{"formula": "monoclinic ZrO2", "sg": "P21/c", "case": "Nb on Zr's site next to a vacancy of O, charge -2, spin 1/2, on the O site with 4 Zr at a mean 2.21 Å, about C1 symmetry, nucleus: Zr with 7 O at 2.05 to 2.28 Å, 3.47 Å from the atom with the most spin", "xc": "PBEsol on HSE06 geometries", "remark": "not checked against measurements", "quadrupole coupling eQVzz/h of ⁹¹Zr [MHz]": -17.0}
{"formula": "A-La2O3", "case": "hafnium-zirconium pair (HfLa–ZrLa), charge +1, spin 1/2, about Cs symmetry, nucleus: Zr with 5 O at 2.05 to 2.16 Å, part of the defect and with the most spin", "xc": "DD-PBE0 on HSE06 geometries", "remark": "this charge is never the stable one; the sign means little, as η is near 1", "quadrupole coupling eQVzz/h of ⁹¹Zr [MHz]": 47.7}
{"formula": "zircon-type ZrSiO4", "case": "aluminum-vacancy pair (AlSi–VO), charge 0, spin 1/2, about Cs symmetry, nucleus: Zr with 8 O at 2.12 to 2.28 Å, 3.63 Å from the atom with the most spin", "xc": "PBEsol on HSE06 geometries", "quadrupole coupling eQVzz/h of ⁹¹Zr [MHz]": -25.6, "net spin on the atom (in its Voronoi cell) [electrons]": 0.009}
{"formula": "HfZrO4", "sg": "Pc", "case": "La on Hf's site next to a vacancy of O, polar orthorhombic phase, Hf and Zr in alternate (001) planes, charge -2, spin 1/2, on the O site with 2 Hf and 1 Zr at a mean 2.11 Å, about C1 symmetry, nucleus: Zr with 6 O at 2.05 to 2.38 Å, 5.06 Å from the atom with the most spin", "xc": "r²SCAN on HSE06 geometries", "remark": "not checked against measurements", "quadrupole coupling eQVzz/h of ⁹¹Zr [MHz]": -39.1}
{"formula": "monoclinic HfO2", "sg": "P21/c", "case": "Ti on Hf's site next to Zr on Hf's site, charge +1, spin 1/2, about C1 symmetry, nucleus: Zr with 7 O at 2.03 to 2.24 Å, part of the defect, 2.24 Å from the atom with the most spin", "xc": "PBEsol on HSE06 geometries", "remark": "not checked against measurements", "quadrupole coupling eQVzz/h of ⁹¹Zr [MHz]": -30.3}
{"formula": "alpha-quartz SiO2", "sg": "P3221", "case": "Zr on Si's site next to interstitial Li, charge 0, spin 1/2, about C2 symmetry, nucleus: Zr with 4 O at 1.95 to 2.08 Å, part of the defect and with the most spin", "xc": "r²SCAN on HSE06 geometries", "remark": "not checked against measurements", "quadrupole coupling eQVzz/h of ⁹¹Zr [MHz]": -55.9}
{"formula": "bixbyite In2O3", "sg": "Ia-3", "case": "zirconium-vacancy pair (ZrIn–VIn), charge -1, spin 1/2, on the In site with 6 O at a mean 2.18 Å and the In site with 6 O at a mean 2.19 Å, about C1 symmetry, nucleus: Zr with 6 O at 1.97 to 2.26 Å, part of the defect, 5.37 Å from the atom with the most spin", "xc": "HSE06 hybrid DFT", "remark": "this charge is never the stable one; the sign means little, as η is near 1", "quadrupole coupling eQVzz/h of ⁹¹Zr [MHz]": 37.5, "field-gradient asymmetry η": 0.98}
{"formula": "beta-Ga2O3", "case": "iron-zirconium pair (FeGa–ZrGa), charge +1, spin 5/2, on the Ga site with 6 O at a mean 2.00 Å and the Ga site with 6 O at a mean 2.00 Å, about C1 symmetry, nucleus: Zr with 6 O at 2.01 to 2.17 Å, part of the defect, 3.13 Å from the atom with the most spin", "xc": "PBEsol on HSE06 geometries", "remark": "not checked against measurements", "quadrupole coupling eQVzz/h of ⁹¹Zr [MHz]": -29.8}